{"formula": "SnCdO2", "sg": "P4mm", "xc": "SevenNet-l3i5 (machine-learned potential)", "remark": "doubtful: it includes the strain energy of another functional's geometry", "formation energy [eV per atom]": -0.99}
{"formula": "Ga2AlPSb2", "sg": "P3m1", "xc": "GGA-PBEsol", "remark": "doubtful: it includes the strain energy of another functional's geometry", "formation energy [eV per atom]": -0.16}